amorphous InGaZnO4 of low density (5.53 g/cm³), O atom (bonded to 2 In and 1 Ga; 3.88 Å from the defect) at interstitial H (charge -1; as H on metal; nearest metals Zn at 1.7 Å, Zn at 1.7 Å, Ga at 3.3 Å, Zn at 3.5 Å and In at 3.7 Å)
functional: DFT (r2SCAN)
remark: such values missed their lab check; a learned potential made the glass; usually not the lowest form at this charge
quadrupole coupling C_Q of ¹⁷O: 5.91 MHz
field-gradient asymmetry η: 0.15

non-crystalline In–Ga–Zn oxide with [In]:[Ga]:[Zn] = 10:1:1, O atom (bonded to 3 In; 1.64 Å from the defect) at interstitial H (charge +1; as a hydroxyl; nearest metals In at 2.7 Å, In at 2.7 Å, In at 2.8 Å, In at 2.8 Å and In at 2.9 Å)
functional: HSE06 on r2SCAN geometries
remark: such values missed their lab check; a learned potential made the glass
quadrupole coupling C_Q of ¹⁷O: 4.31 MHz

non-crystalline In–Ga–Zn oxide with [In]:[Ga]:[Zn] = 1:1:2, O atom (bonded to 1 In and 3 Zn; 3.29 Å from the defect) at an O vacancy holding one H (charge -1; as H on metal; the missing O was bonded to 1 In, 1 Ga and 2 Zn; nearest metals Zn at 2.1 Å, In at 2.3 Å, Zn at 2.3 Å, Ga at 2.5 Å and Ga at 3.4 Å)
functional: LAK on r2SCAN geometries
remark: such values missed their lab check; a learned potential made the glass; metals trap two of the electrons, and in HSE06 such forms are almost never as stable as charge +1; includes a lasting rearrangement of the glass; the sign means little, as η is near 1
quadrupole coupling C_Q of ¹⁷O: -3.49 MHz

non-crystalline In–Ga–Zn oxide with [In]:[Ga]:[Zn] = 2:1:3, O atom (bonded to 3 In; to 3 In and 1 Zn without the defect; 3.31 Å from the defect) at an O vacancy holding one H (charge -1; as H on metal; the missing O was bonded to 1 In and 2 Zn; nearest metals Zn at 1.9 Å, Zn at 2.2 Å, In at 2.4 Å, In at 2.8 Å and Zn at 3.1 Å)
functional: LAK on r2SCAN geometries
remark: such values missed their lab check; a learned potential made the glass; it may ionize in a larger cell; metals trap two of the electrons, and in HSE06 such forms are almost never as stable as charge +1
quadrupole coupling C_Q of ¹⁷O: 4.29 MHz

amorphous In-Ga-Zn oxide (In:Ga:Zn = 3:2:1), O atom (bonded to 1 In, 1 Ga and 1 Zn; 3.04 Å from the defect) at interstitial H (charge -1; as a hydroxyl; nearest metals Zn at 2.5 Å, Ga at 2.5 Å, In at 2.7 Å, In at 2.8 Å and Ga at 3.0 Å)
functional: LAK on r2SCAN geometries
remark: such values missed their lab check; a learned potential made the glass; metals trap two of the electrons, and in HSE06 such forms are almost never as stable as charge +1; the sign means little, as η is near 1
quadrupole coupling C_Q of ¹⁷O: -2.76 MHz

In₂O₃ (amorphous), O atom (bonded to 3 In; 3.11 Å from the defect) at an O vacancy holding one H (charge -1; as H on metal; the missing O was bonded to 3 In; nearest metals In at 1.4 Å, In at 1.9 Å, In at 2.3 Å, In at 3.1 Å and In at 3.8 Å)
functional: HSE06 on r2SCAN geometries
remark: such values missed their lab check; a learned potential made the glass; metals trap two of the electrons, and in HSE06 such forms are almost never as stable as charge +1
quadrupole coupling C_Q of ¹⁷O: 5.54 MHz

non-crystalline In–Ga–Zn oxide with [In]:[Ga]:[Zn] = 5:1:6, O atom (neighbours Zn at 1.97 Å (which has 4 O), Zn at 2.04 Å (4 O), In at 2.13 Å (4 O), In at 2.27 Å (6 O); 2.62 Å from the defect) at an O vacancy holding one H (charge +1; as H on metal; the missing O was bonded to 1 In, 1 Ga and 1 Zn; nearest metals Ga at 1.8 Å, In at 2.0 Å, Zn at 2.8 Å, In at 3.4 Å and Zn at 3.7 Å)
functional: LAK on r2SCAN geometries
remark: such values missed their lab check; a learned potential made the glass
quadrupole coupling C_Q of ¹⁷O: 2.51 MHz
field-gradient asymmetry η: 0.70

non-crystalline In–Ga–Zn oxide with [In]:[Ga]:[Zn] = 4:1:1, O atom (bonded to 3 In and 1 Zn; 3.90 Å from the defect) at an O vacancy holding two H (charge 0; as two H on metals; the missing O was bonded to 3 In and 1 Ga; nearest metals In at 2.2 Å, In at 2.2 Å, In at 2.2 Å, Ga at 2.3 Å and In at 3.1 Å)
functional: LAK on r2SCAN geometries
remark: such values missed their lab check; a learned potential made the glass
quadrupole coupling C_Q of ¹⁷O: 1.48 MHz

amorphous In-Ga-Zn oxide (In:Ga:Zn = 2:2:1), O atom (bonded to 2 In and 1 Ga at 1.82 to 2.13 Å), defect-free, quenched sample 1
functional: r2SCAN with semicore states
remark: such values missed their lab check; a learned potential made the glass
quadrupole coupling C_Q of ¹⁷O: 5.05 MHz

non-crystalline In–Ga–Zn oxide with [In]:[Ga]:[Zn] = 3:1:2, O atom (bonded to 1 In and 2 Zn; 3.84 Å from the defect) at interstitial H (charge -1; as a hydroxyl; nearest metals Zn at 2.2 Å, In at 2.5 Å, In at 2.7 Å, Ga at 3.3 Å and Ga at 3.3 Å)
functional: DFT (r2SCAN)
remark: such values missed their lab check; a learned potential made the glass; the structure isn't a minimum in HSE06; it may ionize in a larger cell; metals trap two of the electrons, and in HSE06 such forms are almost never as stable as charge +1; includes a lasting rearrangement of the glass
quadrupole coupling C_Q of ¹⁷O: 2.40 MHz
field-gradient asymmetry η: 0.66

amorphous In-Ga-Zn oxide (In:Ga:Zn = 2:1:1), O atom (bonded to 1 In, 1 Ga and 2 Zn; 2.73 Å from the defect) at an O vacancy holding one H (charge -1; as H on metal; the missing O was bonded to 3 In and 1 Zn; nearest metals In at 2.0 Å, In at 2.1 Å, Zn at 2.3 Å, In at 2.5 Å and Zn at 3.3 Å)
functional: DFT (r2SCAN)
remark: such values missed their lab check; a learned potential made the glass; it may ionize in a larger cell; metals trap two of the electrons, and in HSE06 such forms are almost never as stable as charge +1; includes a lasting rearrangement of the glass
quadrupole coupling C_Q of ¹⁷O: 2.86 MHz
field-gradient asymmetry η: 0.54

amorphous GaZnO_x (Ga/Zn = 2/1), O atom (neighbours Ga at 1.86 Å (which has 4 O), Ga at 1.95 Å (5 O), Ga at 1.99 Å (3 O); 2.07 Å from the defect) at an O vacancy holding two H (charge 0; as two H on metals; the missing O was bonded to 3 Ga; nearest metals Ga at 1.6 Å, Ga at 2.2 Å, Ga at 3.1 Å, Zn at 3.2 Å and Ga at 3.3 Å)
functional: DFT (r2SCAN)
remark: such values missed their lab check; a learned potential made the glass
quadrupole coupling C_Q of ¹⁷O: 6.18 MHz
field-gradient asymmetry η: 0.35